Calculated properties

According to drift-diffusion with the PBEsol/HSE06 barrier, WC/HfO2 (2.6 nm)/SiO2 (0.4 nm) with 1 Y in the cap plane and 2 N in the oxygen plane has a threshold voltage of 0.293 V.
According to VASP (PBE), TiN/1.8 nm HfO2/0.4 nm SiO2 (O plane: 3 N, contact plane: 2 Pt + 2 Ru) has a threshold voltage of 0.790 V, a log10 of the gate leakage of -5.87 A/cm², a channel charge of 0.0435 10¹²/cm² and an effective work function of 4.98 eV.
At the DFT code (r2SCAN) level, TiC on 2.1 nm HfO2 and 0.5 nm SiO2, oxygen plane with 3 vacant, contact plane with 4 vacant shows a threshold voltage of 0.847 V, a log10 of the gate leakage of -8.96 A/cm² and an effective work function of 5.05 eV.
At the VASP (PBE) level, HfN/HfO2 (3 nm)/SiO2 (0.5 nm) with 2 C and 1 N in the oxygen plane shows a threshold voltage of 0.134 V, a log10 of the gate leakage of -7.33 A/cm² and an effective work function of 4.35 eV.